Relaxed structures from a DFT study of Mg on Al's site next to Zn on Al's site in Al2O3 (R-3c)

They can include metastable forms and reference structures, such as a clean host or a free molecule. Learned potentials proposed many of the starting structures, and made any amorphous part.

A periodic cell (Al74MgO114Zn, charge +1, net moment 3 μB), relaxed in HSE06:
190
Lattice="4.7529 10.9763 -4.3267 7.1293 -9.6043 -4.3267 -11.8822 -1.372 -4.3267" pbc="T T T"
O -0.727 -1.483 -11.905
O 1.65 0.112 -11.91
O -0.92 1.374 -11.906
Al -0.001 -0.002 -11.072
Al -0.005 -2.746 -10.58
Al -2.377 1.363 -10.578
Al 2.379 1.372 -10.594
O 0.73 1.241 -9.761
O 3.109 2.856 -9.755
O -1.649 -5.373 -9.727
O -3.835 -4.109 -9.718
O 0.916 -4.114 -9.735
O -1.649 -2.855 -9.732
O 3.102 -2.843 -9.724
O -4.025 -1.258 -9.73
O 0.717 -1.265 -9.749
O 5.473 -1.254 -9.722
O -1.46 -0.01 -9.747
O 3.297 0.002 -9.739
O -4.027 1.259 -9.735
O 5.481 1.261 -9.742
O -1.659 2.857 -9.742
O -3.85 4.105 -9.747
O 0.904 4.11 -9.729
O -1.629 5.371 -9.693
Al -4.755 -5.484 -8.887
Al -0.003 -5.489 -8.894
Al -2.377 -1.377 -8.892
Al 2.353 -1.36 -8.928
Al 7.131 -1.346 -8.884
Al -4.78 2.726 -8.892
Al 0.014 2.694 -8.91
Al 4.75 2.744 -8.912
Al -2.375 6.88 -8.865
Al -2.491 4.121 -8.461
Al -4.751 -8.229 -8.415
Al -2.38 -4.12 -8.41
Al 2.37 -4.124 -8.416
Al -4.727 0.008 -8.404
Al -0.023 -0.007 -8.43
Al 4.764 0.007 -8.429
Al 9.509 0.004 -8.412
Al 2.371 4.121 -8.42
Al -4.758 8.232 -8.406
O -0.779 4.17 -7.718
O -0.921 -9.607 -7.582
O -3.103 -8.344 -7.578
O -0.728 -6.753 -7.577
O -5.484 -6.749 -7.563
O -3.299 -5.49 -7.562
O 1.451 -5.49 -7.571
O -5.486 -4.235 -7.553
O -0.735 -4.237 -7.569
O 4.017 -4.215 -7.571
O -3.099 -2.634 -7.567
O 1.631 -2.646 -7.583
O 6.398 -2.623 -7.565
O -5.641 -1.379 -7.561
O -0.921 -1.376 -7.573
O 8.584 -1.354 -7.56
O -3.092 -0.106 -7.567
O 1.639 -0.131 -7.601
O 6.399 -0.107 -7.568
O -5.475 1.485 -7.573
O -0.747 1.496 -7.622
O 4.03 1.482 -7.591
O 8.781 1.485 -7.572
O 1.466 2.743 -7.635
O 6.208 2.737 -7.573
O -3.305 2.752 -7.577
O -5.485 4.002 -7.575
O 4.019 3.997 -7.567
O 8.773 3.995 -7.578
O -7.854 5.605 -7.569
O -3.126 5.61 -7.576
O 1.646 5.612 -7.571
O -5.673 6.861 -7.569
O -0.922 6.882 -7.555
O -3.107 8.126 -7.568
O 3.833 -1.355 -7.541
Al -7.126 -6.891 -6.756
Al 2.367 1.381 -6.821
Al -2.37 -6.866 -6.737
Al 2.373 -6.861 -6.73
Al -4.736 -2.754 -6.717
Al -0.03 -2.764 -6.731
Al 4.765 -2.756 -6.712
Al 9.512 -2.722 -6.72
Al -7.119 1.392 -6.721
Al -2.359 1.393 -6.729
Al 7.139 1.368 -6.73
Al -4.768 5.488 -6.727
Al 4.751 5.483 -6.725
Al 0.038 5.574 -6.662
Al -2.372 9.611 -6.736
Al 2.38 -9.597 -6.253
Al -4.737 -5.492 -6.253
Al -0.004 -5.497 -6.251
Al 4.742 -5.49 -6.251
Al 2.323 -1.468 -6.298
Al 4.781 2.735 -6.27
Al 7.122 6.852 -6.253
Al -7.114 -1.375 -6.221
Al -2.375 -1.363 -6.249
Al 7.139 -1.372 -6.246
Al -4.747 2.745 -6.241
Al -9.524 2.764 -6.241
Al -2.386 6.868 -6.239
Al 2.393 6.879 -6.244
Mg 0.062 2.706 -6.12
O 3.246 0.008 -5.588
O 3.077 2.652 -5.475
O 3.101 -8.12 -5.406
O 0.918 -6.863 -5.407
O 5.672 -6.86 -5.411
O -1.654 -5.605 -5.406
O 3.101 -5.602 -5.402
O 7.846 -5.589 -5.385
O -8.766 -4.013 -5.408
O -4.026 -4.008 -5.402
O 0.723 -4.02 -5.406
O 5.476 -4.007 -5.4
O 3.292 -2.762 -5.408
O -6.205 -2.747 -5.4
O -1.458 -2.747 -5.408
O -8.773 -1.487 -5.418
O -4.019 -1.486 -5.402
O 0.728 -1.523 -5.408
O 5.496 -1.496 -5.395
O -6.398 0.113 -5.399
O -1.626 0.117 -5.414
O 1.045 1.168 -5.436
O -8.587 1.369 -5.429
O -3.846 1.36 -5.413
O 5.678 1.367 -5.408
O -6.402 2.634 -5.411
O -1.736 2.646 -5.406
O -4.037 4.241 -5.407
O 5.472 4.218 -5.412
O 0.752 4.352 -5.39
O -1.458 5.498 -5.419
O 3.306 5.5 -5.404
O 5.483 6.745 -5.405
O 0.736 6.81 -5.403
O 3.11 8.354 -5.406
O 0.924 9.62 -5.406
Al 4.751 -8.232 -4.57
Al -2.379 -4.116 -4.564
Al 2.371 -4.133 -4.565
Al -9.503 0.001 -4.577
Al -4.747 0.003 -4.565
Al -2.386 4.125 -4.565
Al 4.753 8.23 -4.563
Al -0.006 -0.061 -4.541
Al 4.84 -0.017 -4.522
Al 2.361 4.161 -4.545
Al 2.373 -6.869 -4.09
Al 0.003 -2.771 -4.083
Al 4.752 -2.758 -4.078
Al -4.743 -2.735 -4.08
Al -7.125 1.37 -4.086
Al -2.379 1.39 -4.096
Al 0.009 5.503 -4.06
Al 4.749 5.493 -4.083
Zn 2.382 1.397 -3.99
O 4.032 -1.259 -3.256
O -0.702 1.263 -3.27
O 3.827 4.113 -3.257
O 1.647 -5.387 -3.242
O -0.92 -4.124 -3.241
O 3.843 -4.126 -3.227
O 1.656 -2.876 -3.24
O -3.096 -2.849 -3.245
O -5.476 -1.258 -3.242
O -0.728 -1.278 -3.243
O 1.431 -0.102 -3.235
O -3.29 0.008 -3.248
O 4.125 1.241 -3.247
O -5.481 1.261 -3.242
O -3.113 2.862 -3.23
O 1.585 2.982 -3.233
O -0.939 4.133 -3.242
O 1.654 5.431 -3.223
Al -2.381 -1.364 -2.402
Al 2.4 -1.408 -2.383
Al -0.02 2.762 -2.399
Al -0.001 -0.003 -1.902
O 0.927 -1.38 -1.073
O -1.646 -0.105 -1.086
O 0.736 1.486 -1.098

A periodic cell (Al74MgO114Zn, net moment 2 μB), relaxed in HSE06:
190
Lattice="4.7529 10.9763 -4.3267 7.1293 -9.6043 -4.3267 -11.8822 -1.372 -4.3267" pbc="T T T"
O -0.733 -1.484 -11.893
O -0.928 1.371 -11.887
O 1.644 0.053 -11.825
Al -0.005 -0.006 -11.043
Al 0.005 -2.739 -10.577
Al -2.374 1.373 -10.575
Al 2.35 1.367 -10.582
O -1.656 -5.357 -9.748
O -3.835 -4.109 -9.737
O 0.918 -4.117 -9.736
O 3.102 -2.862 -9.731
O -1.651 -2.849 -9.737
O -4.027 -1.261 -9.734
O 0.715 -1.273 -9.709
O 5.484 -1.273 -9.728
O -1.46 0 -9.729
O 3.302 -0.003 -9.71
O -4.024 1.257 -9.738
O 0.718 1.256 -9.714
O 5.493 1.255 -9.73
O -1.648 2.856 -9.728
O 3.103 2.855 -9.735
O -3.831 4.11 -9.736
O 0.911 4.132 -9.712
O -1.652 5.374 -9.731
Al -4.762 -5.483 -8.886
Al -0.013 -5.474 -8.898
Al -2.377 -1.368 -8.892
Al 2.373 -1.376 -8.891
Al 7.132 -1.372 -8.892
Al -4.75 2.742 -8.908
Al -0.001 2.744 -8.888
Al 4.75 2.739 -8.9
Al -2.382 6.856 -8.893
Al -4.742 -8.238 -8.405
Al -2.39 -4.11 -8.412
Al 2.372 -4.121 -8.413
Al -4.748 -0.004 -8.422
Al -0.001 -0.002 -8.406
Al 4.746 0 -8.401
Al 9.507 0.01 -8.417
Al -2.373 4.114 -8.413
Al 2.377 4.116 -8.409
Al -4.744 8.24 -8.409
O -5.484 -6.743 -7.569
O -0.801 -6.686 -7.588
O -3.311 -5.473 -7.566
O 1.441 -5.504 -7.582
O -5.487 -4.223 -7.572
O -0.734 -4.222 -7.576
O 4.023 -4.228 -7.572
O -3.108 -2.628 -7.572
O 1.647 -2.639 -7.567
O 6.401 -2.631 -7.574
O -5.675 -1.37 -7.571
O -0.926 -1.372 -7.567
O 3.83 -1.375 -7.566
O 8.581 -1.36 -7.575
O -3.106 -0.111 -7.574
O 1.646 -0.115 -7.562
O 6.399 -0.111 -7.57
O -5.47 1.489 -7.59
O -0.726 1.483 -7.564
O 4.026 1.486 -7.568
O 8.778 1.483 -7.567
O -3.294 2.741 -7.574
O 1.456 2.745 -7.566
O 6.207 2.744 -7.574
O -5.478 4.005 -7.575
O -0.727 4.003 -7.564
O 4.026 4.005 -7.575
O 8.775 4.007 -7.56
O -7.857 5.608 -7.577
O -3.101 5.589 -7.563
O 1.651 5.6 -7.568
O -5.674 6.855 -7.57
O -0.918 6.854 -7.571
O -3.094 8.104 -7.56
O -0.932 -9.687 -7.517
O -3.136 -8.316 -7.52
Al -7.113 1.395 -6.791
Al -7.128 -6.861 -6.731
Al -2.422 -6.86 -6.712
Al 2.396 -6.854 -6.72
Al -4.753 -2.745 -6.727
Al -0.002 -2.739 -6.728
Al 4.752 -2.743 -6.731
Al 9.509 -2.703 -6.735
Al -2.371 1.367 -6.731
Al 2.376 1.372 -6.733
Al 7.132 1.373 -6.735
Al -4.754 5.49 -6.731
Al 0.003 5.489 -6.734
Al 4.752 5.491 -6.742
Al -2.346 9.567 -6.695
Al -7.14 -1.406 -6.26
Al 7.124 -1.369 -6.251
Al -4.729 2.745 -6.266
Al 4.757 2.745 -6.258
Al -9.567 2.853 -6.31
Al 2.375 6.867 -6.257
Al 7.131 6.853 -6.251
Al 2.401 -9.598 -6.238
Al -4.763 -5.482 -6.246
Al -0.002 -5.482 -6.239
Al 4.747 -5.476 -6.247
Al -2.377 -1.372 -6.249
Al 2.375 -1.374 -6.248
Al -0.002 2.744 -6.247
Al -2.378 6.846 -6.249
O -8.644 1.419 -5.615
O -6.382 0.102 -5.461
O -6.433 2.664 -5.471
O 3.117 -8.115 -5.383
O 0.914 -6.868 -5.424
O 5.639 -6.829 -5.397
O -1.651 -5.597 -5.403
O 3.093 -5.594 -5.413
O 7.85 -5.575 -5.414
O -8.78 -4.044 -5.401
O -4.023 -4.003 -5.407
O 0.727 -4.003 -5.411
O 5.477 -3.995 -5.41
O -6.199 -2.757 -5.411
O -1.456 -2.743 -5.41
O 3.294 -2.746 -5.411
O -8.737 -1.588 -5.439
O -4.025 -1.483 -5.409
O 0.726 -1.482 -5.406
O 5.481 -1.481 -5.415
O -1.649 0.111 -5.417
O 3.103 0.113 -5.411
O -3.834 1.371 -5.414
O 0.924 1.378 -5.4
O 5.673 1.373 -5.409
O -1.652 2.634 -5.412
O 3.106 2.632 -5.413
O -4.029 4.223 -5.406
O 0.736 4.223 -5.4
O 5.485 4.231 -5.421
O -1.453 5.482 -5.406
O 3.3 5.5 -5.43
O 0.726 6.749 -5.411
O 5.48 6.751 -5.412
O 3.106 8.344 -5.41
O 0.921 9.6 -5.407
Al 4.763 -8.224 -4.559
Al -2.376 -4.114 -4.567
Al 2.375 -4.114 -4.565
Mg -9.549 -0.035 -4.605
Al -4.737 -0.003 -4.55
Al -0.004 0.003 -4.562
Al 4.752 -0.005 -4.575
Al -2.376 4.111 -4.563
Al 2.401 4.129 -4.602
Al 4.757 8.243 -4.567
Al 2.382 -6.865 -4.083
Al -4.753 -2.749 -4.088
Al 0.003 -2.739 -4.085
Al 4.75 -2.748 -4.092
Al -2.378 1.371 -4.089
Al 2.375 1.362 -4.092
Al -0.008 5.491 -4.094
Al 4.762 5.509 -4.105
Zn -7.093 1.358 -4.01
O 1.647 -5.379 -3.251
O -0.919 -4.112 -3.252
O 3.831 -4.122 -3.25
O 4.029 -1.269 -3.271
O -0.739 1.262 -3.269
O 4.023 1.265 -3.253
O 3.832 4.147 -3.297
O 1.647 5.409 -3.264
O -3.103 -2.859 -3.246
O 1.65 -2.858 -3.246
O -5.475 -1.265 -3.247
O -0.723 -1.262 -3.244
O -3.266 -0.02 -3.25
O 1.456 0.003 -3.242
O -5.35 1.244 -3.211
O -3.095 2.863 -3.247
O 1.664 2.856 -3.219
O -0.915 4.118 -3.245
Al -2.368 -1.378 -2.403
Al 2.385 -1.379 -2.395
Al -0.033 2.731 -2.381
Al -0.011 0.005 -1.921
O 0.918 -1.367 -1.078
O -1.66 -0.115 -1.079
O 0.602 1.508 -1.111

A periodic cell (Al74MgO114Zn, charge -1, net moment 1 μB), relaxed in HSE06:
190
Lattice="4.7529 10.9763 -4.3267 7.1293 -9.6043 -4.3267 -11.8822 -1.372 -4.3267" pbc="T T T"
O -0.729 -1.483 -11.894
O 1.647 0.112 -11.903
O -0.92 1.374 -11.905
Al 0 0.005 -11.056
Al 0.003 -2.742 -10.573
Al -2.37 1.376 -10.569
Al 2.371 1.377 -10.578
O 3.123 2.859 -9.764
O -1.662 5.39 -9.756
O -1.647 -5.373 -9.727
O -3.833 -4.105 -9.723
O 0.915 -4.115 -9.731
O -1.646 -2.854 -9.731
O 3.1 -2.855 -9.739
O -4.023 -1.258 -9.734
O 0.73 -1.263 -9.738
O 5.477 -1.254 -9.738
O -1.458 -0.011 -9.749
O 3.296 0.003 -9.743
O -4.019 1.262 -9.731
O 0.723 1.256 -9.749
O 5.484 1.26 -9.742
O -1.645 2.857 -9.738
O -3.832 4.115 -9.734
O 0.928 4.114 -9.749
Al -4.757 -5.48 -8.888
Al -0.002 -5.489 -8.892
Al -2.375 -1.369 -8.889
Al 2.378 -1.37 -8.898
Al 7.127 -1.359 -8.892
Al -4.748 2.744 -8.887
Al 4.756 2.744 -8.901
Al -2.378 6.86 -8.893
Al 0.011 2.746 -8.847
Al -4.752 -8.225 -8.415
Al -2.376 -4.117 -8.41
Al 2.371 -4.116 -8.414
Al -4.749 -0.001 -8.405
Al 0.001 -0.002 -8.418
Al 4.755 -0.002 -8.419
Al 9.507 0.005 -8.407
Al -2.368 4.121 -8.416
Al 2.381 4.107 -8.417
Al -4.76 8.231 -8.41
O -0.923 -9.607 -7.58
O -3.103 -8.344 -7.58
O -5.484 -6.747 -7.571
O -0.729 -6.749 -7.578
O -3.298 -5.485 -7.57
O 1.451 -5.488 -7.57
O -5.483 -4.229 -7.573
O -0.728 -4.23 -7.57
O 4.014 -4.224 -7.569
O -3.1 -2.635 -7.568
O 1.645 -2.637 -7.572
O 6.403 -2.626 -7.57
O -5.649 -1.389 -7.574
O -0.919 -1.381 -7.574
O 3.837 -1.387 -7.594
O 8.585 -1.356 -7.561
O -3.101 -0.113 -7.566
O 1.654 -0.119 -7.583
O 6.402 -0.107 -7.572
O -0.746 1.443 -7.603
O -5.472 1.488 -7.57
O 4.048 1.487 -7.595
O 8.779 1.488 -7.57
O -3.298 2.748 -7.571
O 1.503 2.722 -7.637
O 6.217 2.747 -7.572
O -5.483 4.005 -7.57
O 4.044 4.016 -7.594
O 8.78 4.007 -7.57
O -0.735 4.061 -7.634
O -7.852 5.603 -7.566
O -3.112 5.604 -7.577
O 1.656 5.605 -7.578
O -5.673 6.858 -7.564
O -0.927 6.867 -7.573
O -3.109 8.124 -7.575
Al -7.127 -6.859 -6.727
Al -2.379 -6.861 -6.731
Al 2.369 -6.858 -6.722
Al -4.747 -2.752 -6.729
Al -0.003 -2.749 -6.727
Al 4.754 -2.744 -6.734
Al 9.509 -2.726 -6.721
Al -7.119 1.385 -6.723
Al -2.358 1.383 -6.718
Al 2.405 1.383 -6.742
Al 7.132 1.376 -6.725
Al -4.754 5.485 -6.728
Al 0.002 5.481 -6.731
Al 4.751 5.487 -6.727
Al -2.379 9.606 -6.733
Al -0.003 -5.492 -6.251
Al 4.744 -5.485 -6.251
Al 2.374 -1.378 -6.261
Al -9.524 2.762 -6.257
Al 4.757 2.751 -6.26
Al -2.376 6.859 -6.251
Al 2.376 -9.597 -6.25
Al -4.755 -5.497 -6.245
Al -7.118 -1.371 -6.248
Al -2.377 -1.373 -6.249
Al 7.13 -1.369 -6.248
Al -4.743 2.738 -6.245
Mg -0.013 2.797 -6.2
Al 2.368 6.859 -6.244
Al 7.129 6.851 -6.248
O 3.164 0.078 -5.49
O 0.922 1.224 -5.455
O 3.092 2.685 -5.491
O 3.103 -8.12 -5.4
O 0.925 -6.86 -5.412
O 5.67 -6.858 -5.407
O -1.647 -5.599 -5.413
O 3.101 -5.597 -5.399
O 7.847 -5.589 -5.391
O -8.781 -4.008 -5.408
O -4.03 -4.009 -5.408
O 0.726 -4.018 -5.405
O 5.477 -4.002 -5.408
O -1.46 -2.756 -5.41
O -6.21 -2.745 -5.408
O 3.295 -2.748 -5.411
O -8.783 -1.485 -5.417
O -4.024 -1.492 -5.402
O 0.723 -1.514 -5.405
O 5.485 -1.486 -5.408
O -6.399 0.11 -5.388
O -1.647 0.096 -5.398
O -3.862 1.348 -5.407
O -8.59 1.374 -5.421
O 5.682 1.378 -5.412
O -6.401 2.634 -5.408
O -1.76 2.615 -5.367
O -4.04 4.234 -5.404
O 5.486 4.228 -5.409
O 0.765 4.355 -5.376
O -1.466 5.494 -5.409
O 3.311 5.502 -5.404
O 5.485 6.748 -5.403
O 0.721 6.8 -5.416
O 3.098 8.343 -5.399
O 0.919 9.616 -5.404
Al 4.752 -8.229 -4.561
Al -2.382 -4.124 -4.563
Al 2.376 -4.118 -4.563
Al -9.506 0.002 -4.574
Al -4.755 -0.008 -4.561
Al 4.753 0.006 -4.574
Al -2.386 4.118 -4.565
Al 2.374 4.121 -4.577
Al 4.747 8.224 -4.557
Al -0.025 -0.069 -4.515
Al 2.379 -6.859 -4.082
Al -0.004 -2.768 -4.083
Al -4.755 -2.748 -4.084
Al 4.75 -2.741 -4.089
Al -7.129 1.369 -4.086
Al -2.391 1.387 -4.087
Al 0.019 5.501 -4.089
Al 4.751 5.486 -4.086
Zn 2.388 1.354 -3.986
O 3.832 4.113 -3.251
O 1.65 -5.382 -3.239
O -0.923 -4.121 -3.241
O 3.83 -4.117 -3.247
O -3.109 -2.857 -3.246
O 1.645 -2.877 -3.239
O -5.48 -1.263 -3.243
O -0.765 -1.298 -3.238
O 4.019 -1.261 -3.249
O 1.374 -0.114 -3.208
O -3.303 0.003 -3.238
O 4.139 1.249 -3.218
O -5.486 1.262 -3.234
O -0.73 1.252 -3.245
O -3.124 2.859 -3.217
O 1.586 2.964 -3.239
O -0.939 4.129 -3.242
O 1.659 5.425 -3.22
Al -2.394 -1.378 -2.397
Al 2.376 -1.396 -2.394
Al -0.02 2.754 -2.406
Al -0.004 -0.013 -1.902
O 0.913 -1.387 -1.055
O -1.651 -0.112 -1.076
O 0.728 1.487 -1.089

A periodic cell (Al74MgO114Zn, charge +1, net moment 3 μB), relaxed in DD-r2SCAN (32.2% exact exchange):
190
Lattice="4.7188 10.8976 -4.2966 7.0782 -9.5354 -4.2966 -11.797 -1.3622 -4.2966" pbc="T T T"
O -0.719 -1.472 -11.818
O 1.641 0.111 -11.832
O -0.909 1.366 -11.823
Al 0.003 -0.004 -10.997
Al 0 -2.726 -10.506
Al -2.358 1.357 -10.506
Al 2.37 1.36 -10.526
O -1.634 -5.336 -9.66
O -3.805 -4.078 -9.651
O 0.911 -4.086 -9.669
O -1.632 -2.835 -9.665
O 3.081 -2.824 -9.664
O 0.722 -1.257 -9.673
O -3.99 -1.246 -9.665
O 5.436 -1.246 -9.659
O -1.444 -0.009 -9.68
O 3.272 0.003 -9.67
O 0.736 1.221 -9.699
O -3.992 1.254 -9.667
O 5.44 1.255 -9.673
O -1.638 2.841 -9.668
O 3.082 2.836 -9.687
O -3.83 4.075 -9.688
O -1.644 5.337 -9.653
O 0.871 4.083 -9.639
Al 2.351 -1.356 -8.863
Al 0.022 2.643 -8.867
Al -0.001 -5.451 -8.833
Al -4.722 -5.442 -8.825
Al -2.357 -1.368 -8.832
Al 7.081 -1.333 -8.818
Al -4.744 2.708 -8.832
Al 4.719 2.731 -8.843
Al -2.359 6.827 -8.823
Al -4.716 -8.166 -8.358
Al -2.362 -4.094 -8.353
Al 2.353 -4.095 -8.363
Al -0.018 -0.018 -8.371
Al 4.731 0.001 -8.374
Al 9.442 0.006 -8.35
Al -2.474 4.109 -8.431
Al 2.354 4.097 -8.363
Al -4.722 8.173 -8.359
Al -4.683 0.008 -8.346
O -0.734 1.475 -7.572
O 1.454 2.726 -7.592
O -0.782 4.142 -7.606
O -0.913 -9.537 -7.529
O -3.083 -8.282 -7.523
O -5.446 -6.701 -7.516
O -0.722 -6.707 -7.526
O -3.278 -5.453 -7.506
O 1.442 -5.45 -7.52
O -5.446 -4.203 -7.508
O -0.73 -4.21 -7.517
O 3.986 -4.181 -7.522
O -3.068 -2.618 -7.514
O 1.614 -2.625 -7.535
O 6.354 -2.603 -7.513
O -5.566 -1.382 -7.509
O -0.911 -1.37 -7.52
O 3.796 -1.344 -7.495
O 8.525 -1.341 -7.505
O -3.061 -0.104 -7.515
O 1.624 -0.106 -7.515
O 6.353 -0.105 -7.517
O -5.416 1.479 -7.517
O 4.01 1.462 -7.534
O 8.718 1.478 -7.519
O -3.265 2.744 -7.53
O 6.161 2.721 -7.518
O -5.445 3.974 -7.524
O 3.991 3.969 -7.526
O 8.715 3.972 -7.523
O -7.795 5.562 -7.516
O -3.104 5.572 -7.531
O 1.627 5.571 -7.516
O -5.631 6.813 -7.518
O -0.914 6.832 -7.508
O -3.083 8.072 -7.523
Al 2.382 1.413 -6.773
Al -7.078 -6.823 -6.714
Al -2.354 -6.814 -6.692
Al 2.358 -6.808 -6.681
Al -4.694 -2.741 -6.673
Al -0.034 -2.749 -6.684
Al 4.729 -2.728 -6.673
Al 9.446 -2.701 -6.673
Al -7.046 1.38 -6.671
Al -2.338 1.384 -6.686
Al 7.082 1.365 -6.682
Al -4.732 5.45 -6.684
Al 4.716 5.435 -6.681
Al -2.351 9.542 -6.69
Al 0.045 5.565 -6.595
Al 2.304 -1.469 -6.261
Al 2.361 -9.523 -6.207
Al -4.724 -5.452 -6.209
Al -0.005 -5.46 -6.21
Al 4.705 -5.444 -6.209
Al -7.048 -1.354 -6.174
Al -2.358 -1.355 -6.208
Al 7.09 -1.359 -6.202
Al -4.704 2.729 -6.202
Al 4.717 2.716 -6.208
Al -9.456 2.751 -6.207
Al -2.37 6.821 -6.208
Al 2.384 6.829 -6.198
Al 7.065 6.807 -6.215
Mg 0.038 2.74 -6.133
O 3.227 -0.007 -5.531
O 0.945 1.133 -5.485
O 3.081 -8.06 -5.366
O 0.912 -6.812 -5.372
O 5.629 -6.81 -5.376
O -1.65 -5.565 -5.372
O 3.079 -5.561 -5.367
O -8.709 -3.979 -5.378
O -4.001 -3.982 -5.366
O 0.716 -3.993 -5.371
O 5.436 -3.974 -5.367
O -6.158 -2.724 -5.364
O -1.449 -2.732 -5.37
O 3.265 -2.743 -5.376
O -8.712 -1.469 -5.391
O -3.984 -1.475 -5.36
O 0.719 -1.509 -5.372
O 5.455 -1.477 -5.362
O -1.615 0.111 -5.374
O -8.528 1.357 -5.399
O -3.81 1.354 -5.377
O 5.642 1.359 -5.37
O -6.35 2.617 -5.375
O -1.718 2.635 -5.375
O 3.027 2.593 -5.433
O -4.004 4.211 -5.373
O 5.428 4.183 -5.371
O 0.748 4.327 -5.352
O -1.446 5.464 -5.385
O 3.281 5.454 -5.37
O 5.441 6.696 -5.37
O 0.738 6.769 -5.359
O 3.087 8.293 -5.363
O 0.917 9.554 -5.366
O 7.789 -5.547 -5.349
O -6.337 0.116 -5.343
Al 4.717 -8.171 -4.536
Al -2.369 -4.087 -4.531
Al 2.355 -4.104 -4.533
Al -0.039 -0.102 -4.465
Al -9.433 0.003 -4.545
Al -4.703 0.004 -4.526
Al 4.833 -0.01 -4.465
Al -2.367 4.102 -4.533
Al 2.353 4.099 -4.541
Al 4.721 8.168 -4.529
Al 2.356 -6.82 -4.059
Al -0.001 -2.766 -4.054
Al -4.711 -2.713 -4.054
Al 4.717 -2.733 -4.057
Al -7.067 1.36 -4.058
Al -2.364 1.385 -4.072
Al 4.711 5.449 -4.057
Al 0.02 5.462 -4.022
Zn 2.406 1.411 -3.774
O -0.699 1.252 -3.254
O 1.632 -5.35 -3.223
O -0.917 -4.102 -3.22
O 3.805 -4.092 -3.221
O 1.637 -2.857 -3.222
O -3.079 -2.832 -3.22
O -0.742 -1.289 -3.212
O -5.433 -1.248 -3.215
O 4.004 -1.247 -3.238
O 1.403 -0.107 -3.236
O -3.263 0.012 -3.223
O 4.168 1.227 -3.197
O -5.437 1.257 -3.215
O -3.089 2.844 -3.211
O 1.542 2.975 -3.222
O -0.935 4.108 -3.219
O 3.799 4.069 -3.238
O 1.65 5.394 -3.2
Al -2.374 -1.358 -2.379
Al 2.373 -1.39 -2.382
Al -0.034 2.745 -2.378
Al 0.004 -0.011 -1.886
O 0.919 -1.372 -1.065
O -1.631 -0.103 -1.077
O 0.733 1.476 -1.097
